Computed values

According to hybrid DFT (HSE06), monoclinic (P21/c) Hf0.5Zr0.5O2 with Y on 6.25% of the cation sites and H on 3.12% of the anion sites (stress-free, one quasi-random Hf15Zr15Y2O62H2 cell) (remark: not checked against measurements) has a mean high-frequency relative permittivity of 4.35.
According to DFT (r2SCAN), the polar Pca2₁ phase of HfO₂ with 12.5 cat.% La and compensating vacancies on 3.12% of O sites, the La filling adjacent cation planes perpendicular to b in turn (Hf₂₈La₄O₆₂ supercell, cell shape and volume relaxed to zero stress) (remark: not checked against measurements) has a mean high-frequency relative permittivity of 4.64.
At the DFT (PBEsol) level, polar orthorhombic (Pca21) Hf₀.₅Zr₀.₅O₂ with Y on 6.25% of the cation sites and W on 3.12% of the cation sites (fully relaxed Zr₁₅Hf₁₄Y₂WO₆₄ supercell, one special quasi-random structure) (remark: not checked against measurements) shows a mean high-frequency relative permittivity of 5.36.
According to hybrid DFT (HSE06), Hf₀.₅Zr₀.₅O₂ (polar orthorhombic, No. 29) doped with La on 12.5% of cation sites and F on 6.25% of anion sites (fully relaxed Hf₁₄Zr₁₄La₄O₆₀F₄ supercell, one special quasi-random structure) (remark: not checked against measurements) has a mean high-frequency relative permittivity of 4.37.
According to DFT (r2SCAN), Tm-substituted m-phase Hf₀.₅Zr₀.₅O₂ (P21/c) with a Tm cation fraction of 12.5% and a compensating O-vacancy fraction of 3.12% (fully relaxed Hf₁₄Zr₁₄Tm₄O₆₂ supercell, one special quasi-random structure) (remark: not checked against measurements) has a mean high-frequency relative permittivity of 4.56.
At the r²SCAN+rVV10 level, polar orthorhombic (Pca21) HfO₂ with Si on 6.25% of the cation sites and Ti on 6.25% of the cation sites (fully relaxed Hf₂₈Si₂Ti₂O₆₄ supercell, one special quasi-random structure) (remark: not checked against measurements; the polar phase is strongly distorted) shows a mean high-frequency relative permittivity of 4.71.
According to DFT (PBEsol), tetragonal (P42/nmc) Hf0.5Zr0.5O2 with La on 6.25% of the cation sites, Y on 6.25% of the cation sites and compensating vacancies on 3.12% of the O sites (stress-free, one quasi-random Hf14Zr14La2Y2O62 cell) (remark: not checked against measurements) has a mean high-frequency relative permittivity of 5.26.
According to r²SCAN+rVV10, m-phase ZrO₂ (P21/c) containing calcium at 6.25% and molybdenum at 6.25% of all cations (fully relaxed Zr₂₈Ca₂Mo₂O₆₄ supercell, one special quasi-random structure) (remark: not checked against measurements) has a mean high-frequency relative permittivity of 5.07.
At the r²SCAN+rVV10 level, Ag-substituted polar orthorhombic Hf₀.₅Zr₀.₅O₂ with Ag on 6.25% of cation sites and 4.69% of the O sites vacant to compensate it (fully relaxed Hf₁₅Zr₁₅Ag₂O₆₁ supercell, one special quasi-random structure) (remark: not checked against measurements) shows a mean high-frequency relative permittivity of 4.88.
According to DFT-LDA, polar orthorhombic (Pca21) ZrO2 with S on 1.56% of the anion sites (stress-free, Zr32O63S cell) (remark: not checked against measurements) has a mean high-frequency relative permittivity of 5.63.
At the DFT-LDA level, tetragonal P42/nmc ZrO₂ with Ga substituting 12.5% of the cation sites and charge-compensating vacancies on 3.12% of the O sites (epitaxial constraint: polar phase (111), biaxial strain 0%, orientation of lowest energy for this phase, 1 SQS, Zr₂₈Ga₄O₆₂) (remark: not checked against measurements; the tetragonal cell is distorted, and is tetragonal only on average) shows a mean high-frequency relative permittivity of 5.36.
At the DFT-LDA level, Hf₀.₅Zr₀.₅O₂ (polar orthorhombic, No. 29) doped with Al on 6.25% of cation sites and F on 3.12% of anion sites (fully relaxed Hf₁₅Zr₁₅Al₂O₆₂F₂ supercell, one special quasi-random structure) (remark: not checked against measurements) shows a mean high-frequency relative permittivity of 5.15.
According to DFT-LDA, m-phase HfO₂ (P21/c) containing strontium at 6.25% and niobium at 12.5% of all cations (fully relaxed Hf₂₆Nb₄Sr₂O₆₄ supercell, one special quasi-random structure) (remark: not checked against measurements) has a mean high-frequency relative permittivity of 5.18.
At the DFT-LDA level, polar orthorhombic (Pca21) Hf0.5Zr0.5O2 with Ga on 3.12% of the cation sites, Sc on 3.12% of the cation sites and compensating vacancies on 1.56% of the O sites (stress-free, one quasi-random Hf15Zr15GaScO63 cell) (remark: not checked against measurements) shows a mean high-frequency relative permittivity of 5.28.
At the DFT-LDA level, Ge/Ce co-doped tetragonal Hf₀.₅Zr₀.₅O₂ (P42/nmc) with 6.25% Ge and 6.25% Ce on the cation sites (fully relaxed Hf₁₄Zr₁₄Ge₂Ce₂O₆₄ supercell, one special quasi-random structure) (remark: not checked against measurements) shows a mean high-frequency relative permittivity of 5.52.
At the DFT (PBEsol) level, Hf₀.₅Zr₀.₅O₂ in the polar orthorhombic Pca2_1 structure with Se substituted on 1.56% of the anion sites (fully relaxed Hf₁₆Zr₁₆O₆₃Se supercell, one special quasi-random structure) (remark: not checked against measurements) shows a mean high-frequency relative permittivity of 5.48.